Q: What does DFT-r2SCAN give for OsMg2CaH8 (space group P-3m1, No. 164)?
A: The Os-site Vzz is 1.15 ×10²¹ V/m², the asymmetry parameter η of the Os EFG tensor is 0.00, the magnitude of the Os quadrupole coupling constant is 23.9 MHz and the highest zero-field quadrupole resonance frequency of the Os nuclei is 12.0 MHz.